When NaPSSe (R3m, no. 160) is calculated with PBE, the electron effective mass is 0.18 electron masses. When C4HfSi3 (P3m1, no. 156) (under 10 GPa pressure) is calculated with PBE (remark: doubtful), the electron effective mass is 0.81 electron masses. We ran PBEsol on ordered Hf0.25Zr0.75O2 (P-4m2, no. 115) (uniaxial ε_[110] = +2.4%, ε⊥ = 0) and found that its electron effective mass is 0.79 electron masses. We ran PBE on ordered GaP0.2As0.8 (R3m, no. 160) (-1% biaxial strain parallel to (0001)) and found that its electron effective mass is 0.03 electron masses. We ran PBEsol on F6K2Ti (P-3m1, no. 164) (remark: doubtful) and found that its electron effective mass is 9.19 electron masses. When lanarkite-type MoO5Pb2 is calculated with PBE (remark: doubtful), the electron effective mass is 1.13 electron masses. We ran GFN1-xTB (tight binding) on SSeW (Cm, no. 8) (uniaxial [010] strain of +3%) (remark: doubtful) and found that its electron effective mass is 0.69 electron masses. When LaNaO6Ti2 (Amm2, no. 38) (in the unit cell of NaLaHf2O6) is calculated with PBEsol, the electron effective mass is 2.24 electron masses.